Calculated properties

Formula  Space group  experiment  Theory  Formation enthalpy [eV per atom]
monoclinic Pd6Fe  C2/m  -  r²SCAN  -0.11
trigonal Tc2CdO8  P-3m1  -  rev-vdW-DF2  -1.46
tetragonal In2AsS  P4/mmm  -  r2SCANh  -0.44
rhombohedral NbTeSe  R3m  -  optB86b-vdW  -0.65
monoclinic GdIBr2  C2/m  -  r2SCAN+rVV10  -1.92
tetragonal Al2ScSi  P4/mmm  -  r²SCAN  -0.38
rhombohedral MgAgF3  R-3c  -  r²SCAN  -2.77
monoclinic BaThP2O8  C2/c  -  r²SCAN  -3.22
Ti2CS  P63/mmc  -  r2SCAN+rVV10  -1.47
orthorhombic Ba4Sb4Se11  Pnnm  -  r2SCAN+rVV10  -1.22
HfTa3N6  P21/m  -  r²SCAN  -1.39
tetragonal IrAl2O6  P4_2/mnm  -  r²SCAN  -2.15
triclinic Zr15CoO32  P1  -  r²SCAN  -3.52
triclinic PdSi29N40  P1  -  r²SCAN  -1.16
trigonal Pd2NaTe3  P-3m1  -  r2SCAN+rVV10  -0.51
tetragonal HfLiON  I4_1md  -  r2SCAN+rVV10  -2.41
ZnBeSi2N4  I-4  -  r²SCAN  -1.13
AgCdGaTe3  Cm  -  r2SCANh  -0.44
orthorhombic WO2Cl2  Pmc2_1  WO2Cl2 (Immm): formation enthalpy -1.617 eV/atom (298.15 K)  r2SCAN+D4  -1.80
trigonal TiPbTeO6  P312  -  r²SCAN  -1.93
triclinic Sr3Ca4PbCo4P8O32  P1  -  r2SCAN+U  -2.74
cubic Co4Fe3Ge  Im-3m  -  r²SCAN  -0.20
triclinic Ni2Co13  P-1  -  r²SCAN  0.01
monoclinic Nb4In3ScBi8O28  P2/m  -  HSE  -1.86